CsKLi2Te2 [P4mm, tetragonal]
functional: PET-OMat-S (machine-learned potential)
formation energy: -1.08 eV atom⁻¹

Ba2SrO3 [Immm, orthorhombic]
functional: MACE-MPA-0+D3(BJ) (machine-learned potential)
formation energy: -2.79 eV atom⁻¹